r²SCAN+U (on a learned potential's structures, which DFT didn't relax again where its forces were small, with any size correction from that potential's own relaxations) gives LaCoO3 (space group #2) (remark: here with no correction for the supercell's size) an oxygen vacancy migration energy for three-dimensional diffusion of 0.69 eV. r²SCAN (on a learned potential's structures, which DFT didn't relax again where its forces were small, with any size correction from that potential's own relaxations) gives ZnBe3O4 (space group #215) (ion: O, by: vacancy, directions: 3) (remark: here with no correction for the supercell's size) an oxygen vacancy migration energy for three-dimensional diffusion of 0.88 eV. r²SCAN+U (on a learned potential's structures, which DFT didn't relax again where its forces were small, with any size correction from that potential's own relaxations) predicts that NiTiO3 (space group #161) (ion: O, by: vacancy, directions: 3) has an oxygen vacancy migration energy for three-dimensional diffusion of 1.02 eV. r²SCAN (on a learned potential's structures, which DFT didn't relax again where its forces were small, with any size correction from that potential's own relaxations) gives orthorhombic LaFeO3 (space group #62) (ion: O, by: vacancy, directions: 3) an oxygen vacancy migration energy for three-dimensional diffusion of 0.54 eV. r²SCAN (on a learned potential's structures, which DFT didn't relax again where its forces were small, with any size correction from that potential's own relaxations) predicts that orthorhombic LaGaO3 (space group Pnma) (ion: O, by: vacancy, directions: 3) (remark: here with no correction for the supercell's size) has an oxygen vacancy migration energy for three-dimensional diffusion of 0.44 eV. r²SCAN+U (on a learned potential's structures, which DFT didn't relax again where its forces were small, with any size correction from that potential's own relaxations) predicts that kusachiite (Bi2CuO4) (ion: O, by: vacancy, directions: 3) (remark: here with no correction for the supercell's size) has an oxygen vacancy migration energy for three-dimensional diffusion of 0.68 eV. r²SCAN (on a learned potential's structures, which DFT didn't relax again where its forces were small, with any size correction from that potential's own relaxations) predicts that TlBa2InO5 (space group #46) (ion: O, by: vacancy, directions: 3) (remark: here with no correction for the supercell's size) has an oxygen vacancy migration energy for three-dimensional diffusion of 1.15 eV. r²SCAN+U (on a learned potential's structures, which DFT didn't relax again where its forces were small, with any size correction from that potential's own relaxations) predicts that perovskite GdTiO3 (remark: here with no correction for the supercell's size) has an oxygen vacancy migration energy for three-dimensional diffusion of 1.46 eV.